First-principles data

Calculations on Na$_{2}$ZrSeO$_{6}$ (R$\bar{3}$, #148) ((0001) in-plane biaxial strain of +2%) with PET-OMat-S (machine-learned potential) yield an energy relative to the unstrained cell of 7.687 meV/atom and a mean in-plane stress, positive in tension of 5.300 GPa. With TPSS, we obtain for NiAg$_{4}$Al$_{5}$ (P3m1, #156) (remark: doubtful: it includes the strain energy of another functional's geometry) a formation energy of -0.10 eV per atom. Calculations on Cu2VGaO4 (P-6m2) with r2SCAN yield a density of 5.923 g/cm³, a mean distance to the nearest neighbour of 1.882 Å, a lattice constant a of 2.959 Å, a lattice constant c of 23.05 Å and a mean distance from the V site to its 6 nearest neighbours of 2.012 Å. Calculations on V$_{2}$MoSe$_{2}$Te$_{4}$ (P3m1, #156) with r2SCAN yield a largest spin moment on one atom of 1.163 μB. Calculations on SrPO$_{3}$ (I4/mmm, #139) with r2SCAN (remark: doubtful) yield a hole mass (harmonic mean over directions) of 0.794 m_e. Calculations on NbW3S5Te3 (P3m1) (+3% biaxial strain in the (0001) plane) with TM yield a density of states within about 0.4 eV of the Fermi level of 0.258 states/eV per atom. With r2SCAN, we obtain for MoZn (I4/mmm, #139) ((100) in-plane biaxial strain of -1%) a density of states within about 0.2 eV of the Fermi level of 0.338 states/eV per atom, an energy relative to the unstrained cell of 3.162 meV/atom and a mean in-plane stress, positive in tension of -3.446 GPa. With PET-OMAD-S (machine-learned potential), we obtain for Hf$_{3}$Zr$_{2}$N$_{4}$ (C2/m, #12) (at p = 7.5 GPa) a volume of 12.4 Å³ per atom. Calculations on NaAc$_{2}$OsSe$_{6}$ (Fm$\bar{3}$m, #225) with PET-OMat-S (machine-learned potential) yield a volume of 26.3 Å³ per atom. With PET-OMat-S (machine-learned potential), we obtain for CaIn$_{2}$ (P6$_{3}$/mmc, #194) ((11$\bar{2}$0) in-plane biaxial strain of +1.5%) an energy relative to the unstrained cell of 2.637 meV/atom and a mean in-plane stress, positive in tension of 0.967 GPa. With r2SCAN, we obtain for CdY$_{2}$GaO (P4/mmm, #123) a density of 6.146 g/cm³, a mean distance to the nearest neighbour of 2.515 Å, a lattice constant a of 4.620 Å, a lattice constant c of 4.758 Å and a mean distance from the Cd site to its 2 nearest neighbours of 2.379 Å. With LDA, we obtain for InGaCuO$_{4}$ (R3m, #160) a density of states within about 0.2 eV of the Fermi level of 0.268 states/eV per atom, a spin polarisation near the Fermi level of -95.37 % and a largest spin moment on one atom of 0.596 μB. Calculations on Ti$_{2}$Mn$_{2}$Ni$_{2}$GaAl (P$\bar{4}$m2, #115) with PET-OMat-S (machine-learned potential) yield a shear modulus (Hill average) of 86.68 GPa, a Young's modulus (Hill average) of 224.2 GPa, an elastic constant C11 of 301.0 GPa, an elastic constant C12 of 110.8 GPa, an elastic constant C13 of 131.0 GPa and an elastic constant C33 of 282.2 GPa. Calculations on LuCoGaO4 (Cm) (at 3 GPa) with r2SCAN yield a largest spin moment on one atom of 2.505 μB. With WC, we obtain for SnCd$_{5}$S$_{3}$TeSe$_{2}$ (Cm, #8) (remark: doubtful: it includes the strain energy of another functional's geometry) a formation energy of -0.50 eV per atom. Experiment gives CdSiAs2 (I-42d) a formation enthalpy of -74.5 kJ/mol. With r2SCAN, we obtain for chalcopyrite cadmium silicon diarsenide a formation energy of -0.21 eV per atom. Calculations on CsAuSe2 (P4/mbm) (at 2 GPa) with AK13 yield a mean electron effective mass of 0.79 electron masses. With PBEsol, we obtain for Al2SSeTe (P1) (remark: doubtful: it relaxed to a cell whose proportions differ from the given one's by over 8%) a calculated band gap of 1.15 eV. Calculations on W2Pt2AlCu (P21/m) (-3% biaxial strain in the (001) plane, other dimensions held) with EAM (force field) yield an energy relative to the unstrained cell of 29.46 meV/atom and a mean in-plane stress, positive in tension of -11.13 GPa. Calculations on monoclinic Rb4TeSSe4 (Cm) ((100) plane strained biaxially by +1.6%) with r2SCAN yield a calculated smallest direct gap of 1.104 eV. With r2SCAN+D3(BJ), we obtain for C$_{3}$H$_{5}$NTe$_{2}$ (P$\bar{1}$, #2) a calculated band gap of 2.10 eV. Calculations on barium hexafluoronickelate(IV) (R$\bar{3}$m, #166) ((0001) in-plane biaxial strain of +4.5%) with HSE06 yield a lattice constant a of 7.699 Å, a lattice constant c of 6.870 Å, a density of 4.379 g/cm³, a mean distance to the nearest neighbour of 1.903 Å, a shortest distance from Ba to its first shell of neighbours of 2.779 Å and a longest distance from Ba to its first shell of neighbours of 3.014 Å. With r2SCAN, we obtain for Cr2TaNbC4 (R3m) (R3m order with 20% unlike pairs) a net magnetic moment of 0.52 μB per atom. Experimentally, unstrained NaCl (NaCl structure, Fm-3m) has a band gap of 8.5 eV (approximate value). With PBEsol, we obtain for B1 common salt ((110)-plane biaxial strain: +2.25%, cell clamped out of plane) a calculated smallest direct gap of 4.790 eV.